Computed values

Q: What does r2SCAN+rVV10 with PBEsol's Born charges and ε∞ give for the rutile polymorph of TiO2 ((111) epi film, 25% of full strain to WO2, SG C2/c, ideal rutile axes a ≤ b, single domain, 0 K, const. strain) (remark: this method missed its lab check; undoped rutile TiO2 comes out much too soft)?
A: The permittivity between fields of ±1 MV/cm (normal to the film) is 212, the polarization induced by 1 MV/cm (normal to the film) is 18.69 μC/cm² and the energy density stored at 1 MV/cm (normal to the film) is 8.90 J/cm³.

Q: What does ωB97M(2)//PBE0-D3(BJ) give for the gas-phase reaction Hf(OMe)3(OiPr) → Hf(OMe)2(OiPr) + OMe (remark: not checked against measurements)?
A: The bond dissociation enthalpy at 298 K is 485.2 kJ/mol.

Task: estimate the r2SCAN+rVV10//rev-vdW-DF2 result for SiH3 adsorbed on Ni-terminated δ-Ni2Si(100) (axes b < a < c) precovered with 1.9 (EtCp) per nm² (slab cell with a surface area of 1.57 nm²) (remark: the same calculation in rev-vdW-DF2 missed its lab check on clean surfaces).
Answer: formation energy (against SiH4(g) and H2(g)) -1.31 eV

Task: estimate the rev-vdW-DF2//r2SCAN+rVV10 result for the reaction MoO2Cl2 → MoO2Cl* + Cl* at a full inhibitor layer of acetylacetone (enol) (bound by Hacac → C5H7O2* + ½ H2; 2.7 per nm²) on clean cobalt (0001) surface (in-plane cell area 1.47 nm²) (remark: not checked against measurements).
Answer: reaction energy (from the separated reactants to the adsorbed products) -0.46 eV

Task: estimate the rev-vdW-DF2 result for Zr in place of one Al atom in the top plane of the Al-terminated RuAl(100) surface (remark: this method missed its lab check on pure metals).
Answer: substitution energy (Zr taken from solid Zr, Al returned to solid Al) -0.06 eV and segregation energy (from the like site 5.8 Å deep, negative if this site is favored) 0.06 eV

Task: estimate the rev-vdW-DF2 result for a single W_Si defect in the first atomic layer of Ni/Si-terminated NiSi(010) (lattice constants ordered b < a < c).
Answer: height of W above the clean surface's top atoms 0.11 Å, displacement of W from the lattice site 0.41 Å, distance from W to the nearest Ni 2.41 Å, distance from W to the nearest Si 2.68 Å, Bader charge of W 0.53 e and largest displacement of a host atom 0.35 Å

Task: estimate the r2SCAN result for the 12 non-hydroxyl O atoms (those within 4 Å of the defect) at interstitial H (charge +1; as a hydroxyl; nearest metals Ga at 2.4 Å, Zn at 2.5 Å, Ga at 2.7 Å, Ga at 2.8 Å and Zn at 2.8 Å) in amorphous ternary oxide containing gallium and zinc in a mole ratio of 2 to 1 (remark: not checked against measurements; a learned potential made the glass; without the cell's charged background, about 0.2 eV higher per unit of positive charge).
Answer: mean initial-state O 1s binding-energy shift (relative to the same atoms without the defect) 0.22 eV

Task: estimate the rev-vdW-DF2 result for gaseous Ti(C5H4tBu)2Cl2 (from the crystal with space group P21, 2 formula units per primitive cell).
Answer: dipole moment 4.62 D, mean Ti-Cl bond length 2.330 Å and mean Ti-C bond length 2.421 Å

Q: What does rev-vdW-DF2 give for substitutional Ga at a site 3.0 Å below the Mo(100) surface (remark: this method missed its lab check on pure metals; reference state: run without spin, though it may be magnetic)?
A: The segregation energy (from the like site 4.6 Å deep, negative if this site is favored) is -0.47 eV.

Task: estimate the r2SCAN+rVV10 result for magnesium- and titanium-codoped wurtzite AlN, with 16.7% and 16.7% of cation sites occupied, respectively ((0001)-oriented film at 0% biaxial strain, single Al32Mg8Ti8N48 special quasirandom structure, monodomain) (remark: not checked against measurements).
Answer: piezoelectric constant e33 1.90 C/m², piezoelectric constant e31 -0.59 C/m², piezoelectric constant e15 -0.23 C/m² and piezoelectric constant e31,f of a clamped film -1.48 C/m²

Task: estimate the rev-vdW-DF2 result for WBr5* on W(110) (remark: some starts fell apart, so it may be short-lived).
Answer: shortest bond from adsorbate W to surface W 2.58 Å, shortest bond from adsorbate Br to surface W 2.60 Å and longest W-Br bond length within the adsorbate 2.78 Å

Task: estimate the B2GP-PLYP-D3(BJ)//ωB97X-D3(BJ) result for the gas-phase dissociative electron attachment e⁻ + SiMe2F2 → SiMeF2⁻ + CH3 (remark: not checked against measurements).
Answer: thermochemical threshold energy at 0 K 2.58 eV

Q: What does r2SCAN+rVV10 give for tetraisopropoxohafnium adsorbed on clean ruthenium (0001) surface (in-plane cell area 1.57 nm²)?
A: The shortest distance from the molecule's Hf to the surface's Ru is 2.63 Å, the shortest distance from the molecule's O to the surface's Ru is 2.14 Å, the elongation of the molecule's most stretched Hf-O bond on adsorption is 12 % and the net Bader charge of the adsorbed molecule is -0.18 e.

Q: What does BEEF-vdW on rev-vdW-DF2 geometries give for an ordered monolayer of the thiol C12H26S (R-SH → RS* + ½ H2, R = dodecyl) on bare Rh(111) substrate (coverage 5.36 molecules nm⁻², 1 per surface cell) (remark: not checked against measurements)?
A: The reaction energy per molecule (from the uncoated surface and the gas, negative if favourable) is -2.30 eV and the work function of the uncoated surface is 5.36 eV.

Q: What does LC-ωPBE-D3(BJ)/SMD//B3LYP-D4 with no outer waters give for the aqueous conversion of [Zn(OH)2(H2O)3] (distorted trigonal bipyramidal, singlet) to [Zn(OH)2(H2O)] (T-shaped, singlet) (liquid water as the balancing species) (remark: not checked against measurements)?
A: The standard Gibbs energy change at 25 °C is -2.1 kJ/mol.

Q: What does transition-state theory on ωB97M-V//r2SCAN+rVV10 give for the reaction [C2H5O]* + HfCl4 → Cl* + [C2H5O]HfCl3 at a full inhibitor layer of ethanol (bound by EtOH + OH* → C2H5O* + H2O; 4.7 per nm²) on amorphous Ta2O5 with 4.7 OH per nm² (1.27 nm² cell, gas at 10 Pa) (remark: not checked against measurements; from a constrained structure, not a true saddle; one patch of a glass that a learned potential made; the products lie above the transition state; the slab has a lower form; the top may be a constrained point on the way into the layer; with estimated vibrations)?
A: The Arrhenius activation energy of the reaction from the adsorbed state (250 °C) is 0.11 eV, the log10 of the rate constant of the reaction from the adsorbed state in s⁻¹ (250 °C) is 11.0 and the log10 of the reaction probability per collision (250 °C) is -1.8.

Task: estimate the PBEsol result for randomly placed Al atoms on Li sites in LiAl (space group Fd-3m) (6.2 per 100 lattice sites, or 12% of the Li sites) (remark: a cell changed shape, which a film might not allow).
Answer: density of states at the Fermi level 0.27 states/(eV atom)

Task: estimate the r2SCAN result for monoclinic (P21/c) HfO2 with Be on 3.12% of the cation sites and compensating vacancies on 1.56% of the O sites (clamped to the polar phase's (001) plane at -2% biaxial strain, in its own lowest orientation, one quasi-random Hf31BeO63 cell) (remark: not checked against measurements).
Answer: shortest edge of the pseudocubic cell 4.944 Å, middle edge of the pseudocubic cell 5.143 Å and longest edge of the pseudocubic cell 5.352 Å

Task: estimate the PBEsol + Boltzmann transport with a constant relaxation time result for tetragonal AsInPd5 (space group P4/mmm, tetragonal) (r²SCAN geometry) (remark: the same calculation in r2SCAN missed its lab check on Hall coefficients for a constant mean free path; a component's sign depends on the scattering that is assumed).
Answer: ordinary weak-field Hall coefficient at 295 K (negative if electron-like) (field along a) 2.61 ×10⁻¹⁰ m³/C, ordinary weak-field Hall coefficient at 295 K (negative if electron-like) (field along c) 3.89 ×10⁻¹⁰ m³/C and ordinary weak-field Hall coefficient at 295 K (negative if electron-like) (averaged over directions) 3.04 ×10⁻¹⁰ m³/C

Task: estimate the LAK on r2SCAN geometries result for an In atom (bonded to 6 O; 3.08 Å from the defect) at interstitial H (charge -1; as H on metal; nearest metals Zn at 1.6 Å, In at 2.3 Å, In at 2.5 Å, Zn at 2.8 Å and In at 3.1 Å) in amorphous ternary oxide containing indium and zinc in a mole ratio of 1 to 2 (remark: such values missed their lab check, which had only other elements; a learned potential made the glass; the structure isn't a minimum in HSE06; usually not the lowest form at this charge; includes a lasting rearrangement of the glass).
Answer: quadrupole coupling C_Q of ¹¹⁵In -171 MHz

Task: estimate the transition-state theory on r2SCAN+rVV10 result for one HF molecule in amorphous phase of Si4O5N2 (bottleneck of one cell, ring = 6 Si + 1 N + 5 O, d(bottleneck center–nearest atom) = 2.11 Å in the unperturbed host, guest–host d_min = 1.55 Å for H···O) (remark: not checked against measurements; a learned potential made the glass; for the intact gas, which may also react with the glass; uncertain by an order of magnitude or more; a real film may be far more permeable).
Answer: log10 of the permeability in mol/(m s Pa) (that cell's, dilute gas, 200 °C) -20.3, log10 of the permeability in mol/(m s Pa) (that cell's, dilute gas, 400 °C) -18.7 and log10 of the permeability in mol/(m s Pa) (that cell's, dilute gas, 900 °C) -17.0

Q: What does ωB97M-V//ωB97X-D3(BJ) give for the reactant complex of the gas-phase abstraction RhCl(CO)2 + SiCl3 → Rh(CO)2 + SiCl4 (doublet) (remark: not checked against measurements)?
A: The enthalpy at 298 K relative to the separated reactants is -187.3 kJ/mol.

Task: estimate the CCSD(T)//PBE0-D3(BJ) result for the gas-phase reaction AlH2(iPr-amd) → AlH2 + iPr-amd (iPr-amd: N,N'-diisopropylacetamidinate) (remark: not checked against measurements).
Answer: reaction enthalpy at 298 K 508.7 kJ/mol

Task: estimate the LAK on r2SCAN geometries result for an O atom (bonded to 1 In and 3 Zn; 3.50 Å from the defect) at an O vacancy holding one H (charge -1; as H on metal; the missing O was bonded to 3 In; nearest metals In at 2.1 Å, In at 2.1 Å, In at 2.3 Å, In at 3.5 Å and Zn at 3.5 Å) in amorphous In-Zn oxide (In:Zn = 1:5) (remark: such values missed their lab check; a learned potential made the glass; it may ionize in a larger cell; metals trap two of the electrons, and in HSE06 such forms are almost never as stable as charge +1).
Answer: quadrupole coupling C_Q of ¹⁷O 2.74 MHz

Q: What does r2SCAN give for an O atom (bonded to 3 In; to 3 In and 1 Ga without the defect; 2.76 Å from the defect) at interstitial H (charge +1; as a hydroxyl; nearest metals In at 2.6 Å, In at 2.6 Å, In at 2.7 Å, Ga at 2.8 Å and Ga at 2.9 Å) in non-crystalline In–Ga–Zn oxide with [In]:[Ga]:[Zn] = 3:1:2 (remark: not checked against measurements; a learned potential made the glass; without the cell's charged background, about 0.2 eV higher per unit of positive charge; with the core hole its sign may differ)?
A: The initial-state O 1s binding-energy shift (relative to its element's mean in the defect-free film) is -0.11 eV and the initial-state O 1s binding-energy shift (relative to the same atom without the defect) is -0.10 eV.

Q: What does DD-PBE0 on r2SCAN geometries give for In interstitial in hydrogenated amorphous silicon carbonitride (a-SiCN:H, 39 at.% H) (charge state 0, averaged over the lowest-energy site in each cell) (remark: not checked against measurements; the glass is a bond-switching model)?
A: The solution energy (against a free In atom) is -0.44 eV.

Q: What does HISS give for Ti on Hf's site in monoclinic HfO2 (space group P21/c) (net spin 1 μB at charge +1 and 0 μB at charge 0) (remark: such values missed their lab check)?
A: The effective phonon energy (charge +1, along the +1/0 configuration coordinate) is 32 meV, the relaxation energy (charge 0, from the geometry of charge +1) is 1.51 eV, the Huang Rhys factor (charge 0, from the geometry of charge +1) is 40, the effective phonon energy (charge 0, along the +1/0 configuration coordinate) is 33 meV and the emission width at 0 K (electron capture at charge +1) is 0.58 eV.

Task: estimate the HSE06-D3(BJ)//r2SCAN+rVV10 result for the reaction O-H* + Mo(NMe2)4 → O-Mo(NMe2)3* + HNMe2 (Mo(NMe2)4 = tetrakis(dimethylamido)molybdenum) at a full inhibitor layer of (dimethylamino)trimethylsilane (bound by SiMe3(NMe2) + H* → SiC3H9* + C2H7N; 2.7 per nm²) on a-Al2O3 slab with 7.2 surface OH per nm² (in-plane cell area 1.11 nm²) (remark: not checked against measurements; one patch of a glass that a learned potential made; the slab has a lower form).
Answer: transition-state energy (relative to the separated reactants) 1.90 eV, activation barrier (from the adsorbed state) 2.65 eV, shift of the transition-state energy by the inhibitor (inhibited less uninhibited surface, each at its best site) 2.92 eV, reaction energy (from the separated reactants to the adsorbed products) 1.40 eV and reaction energy (from the separated reactants to the separated products) 1.85 eV

Task: estimate the transition-state theory on r2SCAN+rVV10 (no better than guessing on published processes) result for the initial uptake of bis(ethylbenzene)molybdenum after the inhibitor pyridine (100 Pa; a full layer wherever it stays) on bare TiN(100) versus amorphous Al2O3 with 7.2 OH per nm² (under 10 Pa of precursor) (remark: this method missed its lab check on sticking probabilities; first steps on ideal surfaces, not a film's selectivity; one patch of a glass that a learned potential made; the limits are for a further step that takes 1 s or no time; the slab has a lower form; this approach missed its lab check on selectivity; uptake on Al2O3 may be too low; uptake on TiN(100) is rough).
Answer: lower limit of log10 of the uptake rate on TiN(100) over that on Al2O3 (250 °C) -15.1, lower limit of log10 of the uptake rate on TiN(100) over that on Al2O3 (350 °C) -12.6, upper limit of log10 of the uptake rate on TiN(100) over that on Al2O3 (250 °C) -12.3 and upper limit of log10 of the uptake rate on TiN(100) over that on Al2O3 (350 °C) -8.0

Task: estimate the r2SCAN result for an O vacancy with added NH near the interface of Si4O5N2 on Si(001) (within non-crystalline Si4O5N2, 0.3 Å from interface no. 1) (remark: one site in one model; one charge is only metastable; the passivant doesn't stay bonded at the defect; the same calculation in HSE06 missed its lab check).
Answer: transition level above valence band of Si (0/-1) 3.30 eV

Q: What does HSE06 on r2SCAN geometries give for an O atom (bonded to 3 In at 2.06 to 2.20 Å) in non-crystalline In–Ga–Zn oxide with [In]:[Ga]:[Zn] = 2:1:1 (pristine structure from quench run 5) (remark: such values missed their lab check; a learned potential made the glass)?
A: The quadrupole coupling C_Q of ¹⁷O is 3.78 MHz.

Q: What does PBEsol on r2SCAN+rVV10 geometries give for a slab model of the monoclinic ZrO2 (111) surface (P21/c, free-standing, 5 cation layers) (3 H2O adsorbed on each surface per 49 Å² cell) (remark: not checked against measurements; sensitive to the arrangement of H)?
A: The magnitude of the difference between its faces' vacuum levels is 0.00 eV.